Simulation summary

When a (010)-oriented InAl5 surface (C2/m, no. 12) (13.6 Å film) is calculated with LDA, the workfunction is 4.3 eV.